Simulation summary

Calculations on hexagonal Na$_{2}$O$_{2}$ in P-62m, no. 189 with DFT (r2SCAN) yield an electron effective mass of 0.74 m_e.

With DFT (r2SCAN), we obtain for YBi(AsO4)2 in I-4m2 an electron effective mass of 0.60 m_e.

With r2SCAN+rVV10, we obtain for Mg2AsI in R-3m an electron effective mass of 0.47 m_e.

Calculations on cubic double perovskite BiYBa$_{2}$O$_{6}$ with DFT (r2SCAN) yield an electron effective mass of 0.52 m_e.

With r2SCAN+rVV10, we obtain for trigonal ordered MoTe$_{1.5}$Se$_{0.5}$ in P3m1, no. 156 an electron effective mass of 0.85 m_e.

Calculations on hexagonal SnMgNa$_{2}$ in P6$_{3}$/mmc, no. 194 with r2SCAN+rVV10 yield an electron effective mass of 0.26 m_e.

Calculations on otavite (CdCO$_{3}$) in R-3c, no. 167 with DFT (r2SCAN) yield an electron effective mass of 0.60 m_e.

Calculations on monoclinic SnBaS$_{2}$ in P2$_{1}$/c, no. 14 with r2SCAN+rVV10 yield an electron effective mass of 0.53 m_e.

Calculations on rhombohedral Zn$_{2}$CaO$_{3}$ in R3m, no. 160 with DFT (r2SCAN) yield an electron effective mass of 0.32 m_e.

Calculations on K2Sn2O3 in R-3m with DFT (r2SCAN) yield an electron effective mass of 0.89 m_e.

Calculations on monoclinic ZrRb$_{2}$O$_{3}$ in C2/m, no. 12 with DFT (r2SCAN) yield an electron effective mass of 0.72 m_e.

Calculations on monoclinic Li$_{4}$O$_{2}$H$_{2}$Se in C2/m, no. 12 with r2SCAN+D4 yield an electron effective mass of 0.50 m_e.

With DFT (r2SCAN), we obtain for tetragonal ZnLi$_{2}$O$_{2}$ in P-4m2, no. 115 an electron effective mass of 0.50 m_e.

With DFT (r2SCAN), we obtain for high-pressure delta-V$_{2}$O$_{5}$ an electron effective mass of 1.45 m_e.

With DFT (r2SCAN), we obtain for tetragonal TlLiSe in P4/nmm, no. 129 an electron effective mass of 0.31 m_e.

With r2SCAN+rVV10, we obtain for monoclinic Cr$_{2}$NiS$_{4}$ in C2/m, no. 12 an electron effective mass of 1.57 m_e.